First-principles data

When Bi<sub>2</sub>O<sub>7</sub>W (Pca2<sub>1</sub>) is calculated with r2SCAN+rVV10, the cell volume per atom is 12.8 Å3/atom.

When Fe<sub>3</sub>Ni<sub>3</sub>Sb<sub>4</sub> (P-4m2) is calculated with r2SCAN+rVV10 (remark: the magnetic order is undecided), the net spin moment is 0.83 μB per atom.

When CdTe (Pbca) is calculated with HSEsol, the computed E<sub>g</sub>^dir is 1.65 eV, the theoretical density is 5.58 g/cm3 and the energy above the convex hull of competing phases is 49 meV/atom. As measured, CdTe (F-43m) has a band gap of 1.4 eV (p-type electrode). As measured, CdTe (zincblende, F-43m) has a density of 5.8 g/cm³ (300 K).

When Cs2SrCdI6 (P21/c) is calculated with HSE06, the computed band gap is 3.43 eV.

We ran G0W0 from r2SCAN (with r2SCAN's spin-orbit coupling added) on SbI2Cl7 (P-1) and found that its computed minimum direct band gap (G0W0+SOC) is 2.82 eV and its computed energy of the minimum direct gap above E<sub>g</sub> in G₀W₀ with SO coupling is 0.00 eV.

When Nb<sub>2</sub>O<sub>9</sub>V<sub>4</sub> (P-3c1) is calculated with r²SCAN, the enthalpy of formation is -2.64 eV/atom.

When Co<sub>3</sub>MnTa<sub>2</sub> (P6<sub>3</sub>/mmc) (double counting: fixed, bands: pbesol, kelvin: 600) is calculated with PBEsol+DMFT at 600 K with a fixed double counting, the minimum of the magnetic-ion character at the VBM and at the CBM (DMFT, 0 if gapless or if the gap is set by a wide band) is 0.00 %.

We ran r²SCAN on MnIrB (P-62m) and found that its enthalpy of formation is -0.38 eV/atom.

We ran r²SCAN on Fr<sub>2</sub>HgO<sub>2</sub> (I4/mmm) and found that its shear modulus G is 9 GPa and its Young's modulus (Y) is 23 GPa.

When Mn<sub>2</sub>O<sub>5</sub>Si (Pnnm) is calculated with r2SCAN+U, the net spin moment is 0.00 μB per atom.

When CoGa2O5 (P-1) is calculated with r2SCAN+U, the theoretical density is 5.68 g/cm3 and the energy above the convex hull of competing phases is 112 meV/atom.

When Al<sub>2</sub>BiP (I-42d) is calculated with HSE06, the computed E<sub>g</sub>^dir is 1.45 eV and the bandgap calculated with spin–orbit coupling (SOC) is 1.17 eV.

When Pa2Ti2Sn4O13 (P1) is calculated with r²SCAN, the bulk modulus is 82 GPa.

We ran r²SCAN on CuO (P4/mbm) and found that its computed band gap is 0.00 eV.

When a (110) slab of GaPd<sub>2</sub>Sc (Fm-3m) is calculated with r²SCAN, the work function φ is 4.02 eV.

When stannite CuInS<sub>4</sub>Zn<sub>2</sub> is calculated with r²SCAN, the theoretical density is 4.46 g/cm3, the energy above the convex hull of competing phases is 5 meV/atom and the cohesion energy is 3.44 eV/atom.